D03 WTa3 (Fm-3m, cubic); Eliashberg theory (on r²SCAN's linear response, with PBEsol's spin-orbit correction); Sommerfeld coefficient γ (r2SCAN, SOC-corrected where applicable) 15.63 mJ/(mol K²); T_c (anisotropic Eliashberg, r2SCAN, any SOC correction included) 3.1 K; EPC constant λ 0.64; superconducting critical temperature T_c from the isotropic Eliashberg equations 3.0 K; superconducting gap variation across the Fermi surface (r2SCAN, SOC-corrected where applicable) 28 %; clean-limit London penetration depth (r2SCAN, with any spin-orbit correction) 31 nm
Cu2Ni2H3 (Cmmm, orthorhombic), spin-orbit: if heavy; r²SCAN with the coupling to phonons; Sommerfeld coefficient γ (r2SCAN, SOC-corrected where applicable) 5.46 mJ/(mol K²)
Sc2CuSi3 (P-6m2), spin-orbit: if heavy; r²SCAN with the coupling to phonons; Sommerfeld coefficient γ (r2SCAN, SOC-corrected where applicable) 7.64 mJ/(mol K²)
Ca3B7C13 (Pmm2, orthorhombic), spin-orbit: if heavy; r²SCAN with the coupling to phonons; Sommerfeld coefficient γ (r2SCAN, SOC-corrected where applicable) 18.59 mJ/(mol K²)
Na5B6C6 (P-31m, trigonal), spin-orbit: if heavy; r²SCAN with the coupling to phonons; Sommerfeld coefficient γ (r2SCAN, SOC-corrected where applicable) 14.97 mJ/(mol K²)
ScBeB2 (P-3m1), spin-orbit: if heavy; r²SCAN with the coupling to phonons; Sommerfeld coefficient γ (r2SCAN, SOC-corrected where applicable) 4.56 mJ/(mol K²)
Nb3Mg2LiB12 (P6/mmm, hexagonal), spin-orbit: if heavy; r²SCAN with the coupling to phonons; Sommerfeld coefficient γ (r2SCAN, SOC-corrected where applicable) 11.05 mJ/(mol K²)
WTi2Si6 (C222, orthorhombic); Eliashberg theory (on r²SCAN's linear response, with PBEsol's spin-orbit correction); Sommerfeld coefficient γ (r2SCAN, SOC-corrected where applicable) 6.79 mJ/(mol K²); T_c (anisotropic Eliashberg, r2SCAN, any SOC correction included) 0.0 K; EPC constant λ 0.24; superconducting critical temperature T_c from the isotropic Eliashberg equations 0.0 K; electron–phonon coupling constant times mean square phonon energy (r2SCAN, including any spin–orbit correction) 278 meV²; ω_log (r2SCAN, with any SOC correction) 29.3 meV